SnHfSi2O8 (Imm2), on the lattice of SnGeSi2O8 by PBEsol -> electron effective mass 0.39 m_0
tetragonal ordered W0.5Mo0.5O3 (P4mm, tetragonal) by PBE (remark: doubtful: the gap is so narrow that the bands may be inverted) -> electron effective mass 0.23 m_0
tetragonal RbCuTiN2 (rubidium copper titanium nitride) (P-4m2, tetragonal), +3% uniaxial strain along [100] by r2SCAN -> electron effective mass 0.44 m_0
tetragonal Sr2TiSnO6 (strontium titanium tin oxide) (I4/m, tetragonal) by PBE -> electron effective mass 0.58 m_0
SnSiO4 (Cmmm), +1.5% biaxial strain in the (010) plane by PBE -> electron effective mass 0.23 m_0
rhombohedral ScLaLuAlO6 (R3, rhombohedral) by LDA -> electron effective mass 2.83 m_0
monoclinic GaAlO3 by PBE -> electron effective mass 0.32 m_0
tetragonal RbNaO (rubidium sodium oxide) (P4/nmm, tetragonal) by PBEsol -> electron effective mass 0.38 m_0